- sinoite (Si2N2O), at 20 GPa: revPBE+D3 electron band mass 0.88 m₀
- MgZn2O3 in #8, +1% axial strain in the [010] direction: DFT (PBE) electron band mass 0.22 m₀
- Hg3Cd3SeTe5 in #156: r2SCAN meta-GGA (remark: doubtful: the gap is so narrow that the bands may be inverted) electron band mass 0.03 m₀
- Cu2InAlSe4 in #164, +2.25% axial strain in the [11-20] direction: GLLB-SC electron band mass 0.16 m₀